First-principles data

According to DFT-r2SCAN, Sc3C2 (R-3c) (remark: metallic, and in good metals electrons carry most of the heat) has a B/G ratio of 2.01, a vl of 7.94 km s⁻¹, a transverse elastic wave velocity vt of 4.34 km s⁻¹, an average speed of sound of 4.84 km s⁻¹, a T_Debye of 581 K and a minimum lattice thermal conductivity κ_min of 1.5 W m⁻¹ K⁻¹. At the r2SCAN+rVV10 shifted to the HSE06 gap level, Au1 Fr2 H1 O1 (P21/m) shows a photon energy hν at the 1 per micron onset of direct absorption of 3.09 eV, a theoretical absorption edge offset above Eg of 0.36 eV, a photon energy hν at the 10 per micron onset of direct absorption of 3.26 eV, an optical absorption coefficient for vertical transitions at a wavelength of 589 nm of 0.00 per μm and an ideal solar conversion efficiency of a 0.5 micron thick PV cell without phonon-assisted absorption of 3.0 %. According to DFT-r2SCAN, Sc3Hf (Imm2) has an absolute value of the spin moment μS at the Sc site (SOC included) of 0.23 Bohr magnetons and a total spin magnetic moment with spin-orbit coupling of 1.26 μB per formula unit. At the DFT-r2SCAN level, Ga8 Pt2 Rh1 (C2/m) shows a width of the hyperbolic frequency range of 0.00 eV and an absorptive part ε2 of the interband dielectric function averaged from 800 to 2500 nm of 46. At the DFT-r2SCAN level, B2 Ta1 W1 (Pmc21) shows an avg. Bader vol. (Ta) of 11.8 Å³, an avg. Bader vol. (W) of 13.8 Å³ and an avg. Bader vol. (B) of 8.7 Å³. According to r2SCAN+rVV10, Ti(HAsO4)2·H2O (P21/c) has an atomic volume of 10.5 Å³ per atom. At the DFT-r2SCAN level, Ac1 I1 Mg1 O6 (P312) shows an average Bader charge of Mg of 1.76 e, an average Bader charge of Ac of 2.44 e, an average Bader charge of I of 3.67 e and an average Bader charge of O of -1.31 e. At the r2SCAN+rVV10 level, TlPuH2Br8 (P-1) shows an electron DOS effective mass of 21 m_0, a conduction-band effective DOS at 300 K of 2.5e+21 cm^-3, a splitting between the lowest CB and the next like-spin CB of 0.11 eV, an effective mass of holes of 1.3 m_0, a m*_DOS,h of 2.4 m_0 and an effective density of states for holes at T = 300 K of 9.1e+19 cm^-3.